Calculated properties

| formula | symmetry | system | functional | result |
|---|---|---|---|---|
| bismuth oxide (Bi2O3) | No. 114 | +1% biaxial strain parallel to (001), zero out-of-plane strain | r2SCAN meta-GGA | hole mass (harmonic mean over directions) 2.146 m_e; energy relative to the unstrained cell 0.551 meV/atom; mean in-plane stress, positive in tension 0.836 GPa |
| MgCN2 | No. 166 | -1% strain applied along the [0001] axis | DFT (PBEsol) | hole mass (harmonic mean over directions) 1.170 m_e; energy relative to the unstrained cell 1.160 meV/atom; uniaxial stress, positive in tension -3.399 GPa |